{"compound": "α-Al2O3", "space_group": "#167", "system": "lanthanum–hydrogen complex (La_Al–H_i), charge 0, spin 1/2, about C1 symmetry, nucleus: O with 4 Al at 1.85 to 1.98 Å and 1 H at 2.08 Å, 2.08 Å from the atom with the most spin", "method": "HSE06", "remark": "this charge is never the stable one", "isotropic ¹⁷O hyperfine coupling a [MHz]": -34.9, "axial ¹⁷O hyperfine coupling b (A∥ = a + 2b) [MHz]": -8.35, "quadrupole coupling eQVzz/h of ¹⁷O [MHz]": 2.23, "field-gradient asymmetry η": 0.68, "net spin on the atom (in its Voronoi cell) [electrons]": 0.045, "net s spin on the atom (in its PAW sphere) [electrons]": 0.004}
{"compound": "low-density amorphous structure of InGaZnO4 at 5.53 grams per cubic centimetre", "system": "O atom (bonded to 2 In and 1 Zn; 3.62 Å from the defect) at an O vacancy (charge 0; the missing O was bonded to 2 In and 2 Ga; nearest metals Ga at 1.8 Å, In at 1.9 Å, Ga at 2.4 Å, In at 2.6 Å and Ga at 3.4 Å)", "method": "r2SCAN", "remark": "not checked against measurements; a learned potential made the glass; with the core hole its sign may differ", "initial-state O 1s binding-energy shift (relative to its element's mean in the defect-free film) [eV]": -0.49, "initial-state O 1s binding-energy shift (relative to the same atom without the defect) [eV]": -0.35}
{"compound": "a-Si3N4 surface (4.3 NH2 nm⁻², 4.3 NH nm⁻²)", "system": "band of the rock of NH2 bonded to Si (mixed with the motion of the slab's own bonds; the higher in wavenumber of 2 such; one mode per cell) at the reacting site before the step N-H* + HfCl4 → N-HfCl3* + HCl, 1.2 nm² supercell", "method": "r2SCAN+rVV10", "remark": "one small patch, and a learned potential made the glass", "share of the named motion in the band [%]": 76}
{"compound": "Cl diffusion along the Σ9 (221)[1-10] symmetric tilt grain boundary in fcc Ir", "method": "r2SCAN", "remark": "this method missed its lab check", "segregation energy from its most stable site in bulk Ir (negative if bound) [eV]": -1.66}
{"compound": "H_fcc/Ru(0001) at θ_H = 1", "system": "surface Ru atom (bonded to 2 H and 9 Ru; level with the adsorbate-free surface's top heavy atom; one of 3 alike) beside reacted Mo(NtBu)2(NMe2)2 (turned into C12H31MoN4 (with H from the slab, with no bond to the surface)), adsorbed at an areal density of 0.63/nm²", "method": "r2SCAN on r2SCAN+rVV10 geometries", "remark": "other products may be lower", "Bader charge of Ru (ground state) [e]": 0.08, "Bader charge of Ru (with the core hole, counting its charge) [e]": -0.23}
{"compound": "SiH2I2 on I-precovered (5.1 I/nm²) Ru/Si-terminated CsCl-type RuSi(110)", "system": "0.97 nm² surface supercell", "method": "rev-vdW-DF2", "net Bader charge on the adsorbate [e]": 0.12, "work function change on adsorption [eV]": -0.14, "highest harmonic wavenumber of the adsorbate [cm-1]": 2189}
{"compound": "In-Ga-Zn oxide (amorphous, 2:1:1 metal atomic ratio)", "system": "O atom (bonded to 3 In at 2.08 to 2.16 Å), quenched, defect-free, sample ID 8", "method": "HSE06 on r2SCAN geometries", "remark": "such values missed their lab check; a learned potential made the glass", "quadrupole coupling C_Q of ¹⁷O [MHz]": -3.18}
{"compound": "W", "space_group": "#229", "system": "ordered alloy formed by replacing 1 out of every 16 W atoms with Cu, W15Cu (Pm-3m), neutral cell, [100] uniaxial tension with lateral and shear stresses relaxed", "method": "PBEsol", "true tensile stress (at 15% tensile strain) [GPa]": 22.5}
{"compound": "amorphous Ga-Zn oxide (Ga:Zn = 2:1)", "system": "O atom (bonded to 3 Zn; 3.62 Å from the defect) at interstitial H (charge +1; as a hydroxyl; nearest metals Zn at 2.4 Å, Ga at 2.4 Å, Ga at 2.5 Å, Zn at 2.6 Å and Ga at 2.7 Å)", "method": "HSE06 on r2SCAN geometries", "remark": "such values missed their lab check; a learned potential made the glass", "quadrupole coupling C_Q of ¹⁷O [MHz]": 5.22}
{"compound": "fluorinated m-HfO2(001) with 7.6 bridging F/nm²", "system": "C atom (bonded to H and 2 C) of intact adsorbed hexafluoroacetylacetone (enol), adsorbed at an areal density of 0.95/nm²", "method": "HSE06 ΔSCF on r2SCAN+rVV10 geometries", "remark": "its lab check passed, but had no case like this; one of several forms of this termination; the surface is metastable, as it has a lower form; at best metastable, as a reacted form is lower", "core-level C 1s binding energy (from the vacuum level of the adsorbate-free surface, calibrated to one measured line) [eV]": 290.12}
{"compound": "clean TiN(100) surface", "system": "C atom (in C6H18HfN3; bonded to 3 H and N; one of 6 alike) of the adsorbed product of the step Hf(NMe2)4 → Hf(NMe2)3* + NMe2*, adsorbed at an areal density of 0.86/nm²", "method": "PBEsol ΔSCF on r2SCAN+rVV10 geometries", "remark": "not checked against measurements; the program warned about the relaxation's electronic state; the product may have lower forms; the hole is probably overscreened in this small cell", "core-level C 1s binding-energy shift (relative to C bonded to 3 H and N in gaseous Hf(NMe2)4, a mean over 8 such atoms, after adding the adsorbate-free surface's work function) [eV]": -1.49}
{"compound": "bare Pt(111) facet", "system": "reaction F* + SiMe3* → SiMe3F (ligand's removal by a reducing agent's fragment; following SiMe3F → SiMe3* + F*; the grafted Si is bonded to one Pt of the surface), surface cell area 1.07 nm²", "method": "r2SCAN+rVV10", "remark": "its electronic state is in doubt", "zero-point correction to the activation barrier [eV]": -0.03, "zero-point correction to the reaction energy (to the separated products) [eV]": 0.02}
{"compound": "HfZrO4", "space_group": "#7", "system": "gallium–nitrogen complex (Ga_Hf–N_O), polar orthorhombic phase, Hf and Zr in alternate (001) planes, charge +3, spin 1/2, on the O site with 1 Hf and 2 Zr at a mean 2.11 Å, about C1 symmetry, nucleus: O with 1 N at 1.30 Å, 1 Zr at 2.20 Å and 1 Hf at 2.42 Å, 1.3 Å from the atom with the most spin", "method": "r2SCAN on HSE06 geometries", "remark": "in a test radical the isotropic part was over 25% off the all-electron value", "isotropic ¹⁷O hyperfine coupling a [MHz]": -40.1, "axial ¹⁷O hyperfine coupling b (A∥ = a + 2b) [MHz]": -45.7}
{"compound": "the reaction Rh(cod)* → Rh(cyclo[CCH2CH2CHCHCH2CH2CH])* + H* on Rh(100)", "system": "cod: 1,5-cyclooctadiene", "method": "optB88-vdW//rev-vdW-DF2", "remark": "the same calculation in rev-vdW-DF2 missed its lab check", "activation barrier from the adsorbed reactant [eV]": 0.59}
{"compound": "wurtzite GaN", "space_group": "P63mc", "system": "B on Ga's site next to In on Ga's site, charge +1, spin 1/2, about C1 symmetry, nucleus: N with 4 Ga at 1.95 Å, 2.97 Å from the atom with the most spin", "method": "HSE06", "net p spin on the atom (in its PAW sphere) [electrons]": 0.033}
{"compound": "BPSG (Si28B6P4O75 model, Si:B:P = 14:3:2)", "system": "reaction B-O + CH3OH → B-OCH3 + H-O of one molecule with one B-O bond, averaged over 3 representative bonds", "method": "PBE0-D3(BJ) on r2SCAN+rVV10 geometries", "remark": "barely checked against measurements; the glass is a bond-switching model; probably about 0.2 eV too low, to judge by coupled cluster on molecules; at some sites the attacked bond doesn't fully break; at some sites it includes the molecule's move from another atom, where it may react more easily", "activation barrier (from the molecule's lowest state beside the bond) [eV]": 1.67}
{"compound": "clean InAs(110) surface", "system": "Cl atom (in ClMoO2; bonded to Mo) of the adsorbed product of the step MoO2Cl2 → MoO2Cl* + Cl*, adsorbed at an areal density of 0.64/nm²", "method": "PBEsol ΔSCF on r2SCAN+rVV10 geometries", "remark": "its lab check passed, but had no case like this; the product may have lower forms; less sure, as electrons probably drifted into a level that the hole pulls down", "core-level Cl 2p3/2 binding energy (from the vacuum level of the adsorbate-free surface, calibrated to one measured line) [eV]": 204.08}
{"compound": "NiSi(010) surface step CH3CH2CH3(ad) → CH3CHCH3(ad) + H(ad) (Ni/Si-terminated, cell edges b < a < c)", "method": "harmonic transition-state theory on RPBE//rev-vdW-DF2", "remark": "the reactant is unbound in this method, so this means little", "log10 of the forward rate constant in s⁻¹ (200 °C)": -3.0, "log10 of the forward rate constant in s⁻¹ (300 °C)": -0.5, "log10 of the forward rate constant in s⁻¹ (400 °C)": 1.4}
{"compound": "Ag", "space_group": "#225", "system": "Au replacing Ag at the coherent twin interface with (111) twin plane, relative to the bulk site", "method": "r2SCAN (VASP)", "remark": "not checked against measurements", "site energy (0.0 Å from the fault's middle, in hexagonal stacking) [eV]": 0.003, "site energy (2.4 Å from the fault's middle, in cubic stacking) [eV]": 0.001, "site energy (4.8 Å from the fault's middle, in cubic stacking) [eV]": 0.000}
{"compound": "alpha-quartz SiO2", "system": "germanium–sodium complex (Ge_Si–Na_i), total magnetic moment 0 μB for q = +1 and 1 μB for q = 0, metastable configuration at q = +1", "method": "r2SCAN + one-dimensional multiphonon theory with HSE06 coupling", "remark": "one charge is never the lowest (negative U); one vibration describes it poorly; such values missed their lab check badly, and real capture can be far faster", "direct multiphonon capture cross-section at 300 K (hole capture at charge 0) [cm²]": 4.3e-22}
{"compound": "Sn replacing W at the (114)[1-10] STGB in C11b WSi2", "system": "A = 0.82 nm² per solute", "method": "PBEsol", "remark": "not checked against measurements", "Rice-Wang change in the work of separation per solute atom (negative if embrittling) (solute at its most stable site on either fracture surface) [eV]": -3.58}
{"compound": "hexagonal La2O3", "space_group": "#164", "system": "nitrogen–silicon complex (N_O–Si_La), q = 0 e, O site (CN = 4), C1 symmetry, approximately Cs", "method": "PBEsol at r2SCAN's lattice", "mean distance from Si to 3 O neighbours (for the defect's Si) [Å]": 1.697, "bond length N-Si (at the defect) [Å]": 1.719}
{"compound": "an extra F atom in amorphous W36Si14N50", "system": "in one cell, at the most stable site, with nearby atoms Si 1.64, W 2.22, N 2.58 Å away, without zero-point energy", "method": "RPBE on rescaled r2SCAN geometries", "remark": "not checked against measurements; the glass itself settled at a site, which makes this unsure; a most stable site has a host atom moved to another place, and a lower one may have been missed; a learned potential made the glass", "solution energy at the most stable site (per atom, from F2 gas) [eV]": -3.65}
{"compound": "polar Pca2₁ phase of HfO2 with 6.25 cat.% Y and 6.25 cat.% Nb", "system": "(001)-oriented film at -2% epitaxial strain, biaxial, one Hf28Y2Nb2O64 special quasirandom structure, uniform switching in which polar layers become spacers and vice versa", "method": "PBEsol", "remark": "not checked against measurements", "switching barrier [meV per formula unit]": 67.7, "energy of the reversed state relative to the start, with the dopants left in place [meV per formula unit]": -1.4, "spontaneous polarization (half the charge switched along c) [μC/cm²]": 60.2}
{"compound": "H_i point defect near the interface of a-La2O3 on a-SiO2", "system": "5.5 Å into amorphous La2O3 from interface 1, bonded to 1 La + 1 O at charge +2 and to 4 La at charge -1, E_F at the VBM of amorphous La2O3, vs H2 molecules", "method": "HISS", "remark": "one site in one model; not converged with the cell's size; its depth differs with its charge; not checked against measurements", "formation energy (charge -1) [eV]": 3.73}
{"compound": "perovskite-type NaTaO3", "system": "epitaxial (111) film, in-plane biaxial strain of 0%, orthorhombic Pnma", "method": "PBEsol", "remark": "not checked against measurements; functionals give different space groups", "lowest zone-center optical phonon (20-atom cell, no LO-TO splitting) [cm-1]": 59, "highest zone-center optical phonon (20-atom cell, no LO-TO splitting) [cm-1]": 939}
{"compound": "formation of [Zr(HPO4)(OH)(H2O)4]⁺(aq) from [Zr(H2PO4)(OH)(H2O)6]²⁺(aq) with release of H⁺ and 2 H2O into solution", "system": "ligand, in any protonation state: phosphate", "method": "PBE0-D3(BJ)/SMD//B3LYP-D4 with no outer waters and a literature proton hydration energy", "remark": "the same calculation in ωB97M-V/SMD missed its lab check; the method's mean absolute error on like measurements is 4.1 log units", "pKa at 25 °C": -5.2}
{"compound": "ScAl", "space_group": "#221", "system": "osmium diffusion via vacancies, occupying the Al lattice site, associated with a missing Al atom", "method": "r2SCAN", "remark": "this method missed its lab check", "activation energy of diffusion at a fixed vacancy concentration [eV]": 2.86}
{"compound": "a-In-Zn-O (cation ratio In:Zn = 1:1)", "system": "O atom (bonded to 4 Zn; 2.86 Å from the defect) at interstitial H (charge -1; as H on metal; nearest metals Zn at 1.6 Å, In at 2.0 Å, Zn at 2.4 Å, Zn at 2.7 Å and Zn at 3.1 Å)", "method": "LAK on r2SCAN geometries", "remark": "such values missed their lab check; a learned potential made the glass; usually not the lowest form at this charge; includes a lasting rearrangement of the glass", "quadrupole coupling C_Q of ¹⁷O [MHz]": 2.31}
{"compound": "the reaction CH3OH* → CH2OH* + H* on Mo(110) precovered with 6.2 I per nm²", "system": "1.12 nm² cell", "method": "harmonic transition-state theory on r2SCAN+rVV10//rev-vdW-DF2", "remark": "the same calculation in rev-vdW-DF2 missed its lab check on clean surfaces' barriers", "log10 of the forward rate constant in s⁻¹ (200 °C)": 1.7, "log10 of the forward rate constant in s⁻¹ (300 °C)": 3.5, "log10 of the forward rate constant in s⁻¹ (400 °C)": 4.8, "log10 of the backward rate constant in s⁻¹ (300 °C, per site at unit coverages)": 3.8, "log10 of the reaction probability per collision from the gas (300 °C, if the layer doesn't block it)": -8.3}
{"compound": "Pd2Al3", "space_group": "#164", "system": "unsupported 1.17-nm-thick nanosheet with (10-10) faces, made, 10-layer slab, Al-terminated on both sides", "method": "r2SCAN", "remark": "this method missed its lab check on elements' work functions", "work function [eV]": 4.05}
{"compound": "wurtzite AlN(0001) film sandwiched between O-terminated RuO2(101) electrodes under short-circuit conditions", "system": "8 cation planes thick, rutile RuO2 strained to fit the film, single domain, polarized from bottom to top, with one N moved from the film's outermost layer into the electrode at the bottom interface, one per 50 Å², neutral cell, planes counted from the interface that the polarization points away from", "method": "r2SCAN+rVV10", "remark": "not checked against measurements; an electrode reconstructed; the vacancy moved or changed its form; the defect may be spread over several sites", "defect-induced band shift relative to the Fermi level in cation plane 1 [eV]": 0.41, "defect-induced band shift relative to the Fermi level in cation plane 2 [eV]": 0.36, "defect-induced band shift relative to the Fermi level in cation plane 3 [eV]": 0.30, "defect-induced band shift relative to the Fermi level in cation plane 4 [eV]": 0.24, "defect-induced band shift relative to the Fermi level in cation plane 5 [eV]": 0.18, "defect-induced band shift relative to the Fermi level in cation plane 6 [eV]": 0.12}